Simulation summary

formula & symmetry & case & theory & remark & interaction energy of the pair (negative for attraction) [eV] \\
\hline
Mg$_{8}$PSe$_{7}$ & Immm & close pair & PBEsol+SOC & doubtful: it includes the strain energy of another functional's geometry & -1.124 \\
Fe$_{5}$AgGe$_{2}$ & Pn$\bar{3}$m & far pair & GGA-PBEsol & doubtful & 0.517 \\
In8P2SnAs5 & P2 & middle pair & r²SCAN & - & -0.094 \\
In6Ga6PN9As2 & Pm & close pair & r²SCAN+rVV10 & - & -0.114 \\